Zn-on-Si substitutional defect near the amorphous SiO2/amorphous InGaZnO4 heterointerface, at a depth of 5.3 Å in amorphous SiO2 from interface 1, 4-fold coordinated by O by HSE06 hybrid DFT (remark: one site in one model; involves a charge at which the stack's own anions bond to each other; this method missed its lab check) → transition level above valence band of amorphous InGaZnO4 (0/-2) 2.53 eV, transition level below conduction band of amorphous InGaZnO4 (0/-2) 0.10 eV, transition level above valence band of amorphous SiO2 (0/-2) 3.25 eV, transition level below conduction band of amorphous SiO2 (0/-2) 4.22 eV